Computed values

According to SCAN, HfNiSi2 (space group Pmm2) has a density of states within about 0.4 eV of the Fermi energy of 0.376 states/eV per atom. At the PBEsol level, Fe2CoPt (space group Amm2) shows a density of states within about 0.4 eV of the Fermi energy of 1.006 states/eV per atom, a near-EF spin polarization of -55.10 % and a largest local spin magnetic moment μ_spin of 2.818 μ_B. According to optB88-vdW, Nb₃WO₈ (space group Cmmm) (at 6 GPa) has a density of states within about 0.4 eV of the Fermi energy of 0.443 states/eV per atom. According to RPBE, Ta5NbC6 (space group Cmmm) has a density of states within about 0.4 eV of the Fermi energy of 0.310 states/eV per atom. At the AM05+U level, EuBi₃ (space group P4/mmm) (-1.5% biaxial strain in the (001) plane) shows a density of states within about 0.4 eV of the Fermi energy of 0.518 states/eV per atom and a largest local spin magnetic moment μ_spin of 6.765 μ_B. According to PBEsol, PdNi₆In₅ (space group Imm2) (+2% biaxial strain in the (001) plane, other dimensions held) has a density of states within about 0.4 eV of the Fermi energy of 0.637 states/eV per atom, an energy relative to the unstrained structure of 10.61 meV atom⁻¹ and a mean in-plane stress (negative in compression) of 5.085 GPa. At the r²SCAN level, Pd₂Ni₆Ge₇Si (space group Pm) (+1% biaxial strain in the (001) plane) shows a density of states within about 0.4 eV of the Fermi energy of 0.289 states/eV per atom, an energy relative to the unstrained structure of 1.815 meV atom⁻¹ and a mean in-plane stress (negative in compression) of 2.290 GPa. According to PBE, MgAg₂ (space group P6₃/mmc) has a density of states within about 0.4 eV of the Fermi energy of 0.382 states/eV per atom and a relative energy vs. the C2/m polymorph of 45.80 meV atom⁻¹. At the PBE level, MgCu₅O₆ (space group Cm) shows a density of states within about 0.4 eV of the Fermi energy of 0.953 states/eV per atom, a near-EF spin polarization of -11.39 % and a largest local spin magnetic moment μ_spin of 0.328 μ_B. At the PBE+D3(BJ) level, W₃TaS₇Se (space group P3m1) shows a density of states within about 0.4 eV of the Fermi energy of 0.181 states/eV per atom. At the r²SCAN level, NbSn2 (space group Fddd) shows a density of states within about 0.4 eV of the Fermi energy of 0.481 states/eV per atom. At the AM05 level, WSiO₄ (space group Pnc2) shows a density of states within about 0.4 eV of the Fermi energy of 0.337 states/eV per atom. According to PBE, NaLiNi₄O₆ (space group P3̄m1) (remark: doubtful) has a density of states within about 0.4 eV of the Fermi energy of 0.419 states/eV per atom and a near-EF spin polarization of 70.43 %. At the r²SCAN level, Ag₅Pb₂O₆ (space group P3̄1m) (+6.75% shear strain between [0001] and [11-20]) shows a density of states within about 0.4 eV of the Fermi energy of 0.097 states/eV per atom, an energy relative to the unstrained structure of 2.021 meV atom⁻¹ and a shearing stress of 0.635 GPa. At the PBE level, ScTaInC (space group P3m1) (P3m1 order with 17% unlike pairs) shows a density of states within about 0.4 eV of the Fermi energy of 0.369 states/eV per atom and a configurational energy relative to the ordered P6̄m2 structure containing 33% unlike pairs of 36.76 meV atom⁻¹. At the rSCAN level, In₅GaSb₆ (space group C2/m) (at 0.5 GPa) shows a density of states within about 0.4 eV of the Fermi energy of 0.511 states/eV per atom. At the PBEsol+D3(BJ) level, Ga₅AlN₅P (space group P3m1) (at 8 GPa) shows a density of states within about 0.4 eV of the Fermi energy of 0.055 states/eV per atom. At the PBEsol level, Fe₃CoB₄ (space group C222) shows a density of states within about 0.4 eV of the Fermi energy of 0.721 states/eV per atom, a near-EF spin polarization of -55.47 %, a largest local spin magnetic moment μ_spin of 1.435 μ_B and an energy per atom referenced to the Imm2 atomic arrangement of 10.12 meV atom⁻¹. At the PBE level, Nb₄AlC₃ MAX phase (-1.5% uniaxial strain along [1-100]) shows a density of states within about 0.4 eV of the Fermi energy of 0.283 states/eV per atom. At the PBEsol level, Hf₂Zr₄CN₅ (space group P3m1) shows a density of states within about 0.4 eV of the Fermi energy of 0.289 states/eV per atom. At the PBE level, Hf₄CNS₂ (space group P3̄m1) shows a density of states within about 0.4 eV of the Fermi energy of 0.325 states/eV per atom. According to r²SCAN, AuCuSn₂ (space group P3m1) (-1.2% biaxial strain in the (0001) plane) has a density of states within about 0.4 eV of the Fermi energy of 0.313 states/eV per atom, an energy relative to the unstrained structure of 3.559 meV atom⁻¹ and a mean in-plane stress (negative in compression) of -2.099 GPa. According to LDA, As₄Ga₃AlN₈ (space group P3m1) (on the lattice of In4Ga3AlN8) has a density of states within about 0.4 eV of the Fermi energy of 0.195 states/eV per atom. At the revPBE level, Sn₂GeSi (space group Pm) shows a density of states within about 0.4 eV of the Fermi energy of 0.090 states/eV per atom. According to PW91, Mo₆SbSe₈ (space group R3̄) has a density of states within about 0.4 eV of the Fermi energy of 0.404 states/eV per atom. According to r²SCAN+rVV10, W₂SnMoSe₄Te₄ (space group Cm) (+2% biaxial strain in the (100) plane) has a density of states within about 0.4 eV of the Fermi energy of 0.235 states/eV per atom. At the LDA level, Ru (space group Fm3̄m) shows a density of states within about 0.4 eV of the Fermi energy of 1.109 states/eV per atom. According to r²SCAN, TaNbC₂ (space group P3m1) (remark: doubtful) has a density of states within about 0.4 eV of the Fermi energy of 0.424 states/eV per atom. According to PBEsol, NiPtAg₂Cu₄ (space group P4/mmm) (+1.2% biaxial strain in the (001) plane) has a density of states within about 0.4 eV of the Fermi energy of 0.441 states/eV per atom, an energy relative to the unstrained structure of 1.453 meV atom⁻¹ and a mean in-plane stress (negative in compression) of 1.374 GPa. According to PBE+D3(BJ), Nb2Mo2SSe7 (space group P3m1) (+1% biaxial strain in the (0001) plane) (remark: doubtful) has a density of states within about 0.4 eV of the Fermi energy of 0.382 states/eV per atom. According to r²SCAN, SnSSe (space group P3m1) has a density of states within about 0.4 eV of the Fermi energy of 0.340 states/eV per atom. At the rSCAN level, NbW₂C₃ (space group P3m1) (P3m1 order with 17% unlike pairs) shows a density of states within about 0.4 eV of the Fermi energy of 0.520 states/eV per atom.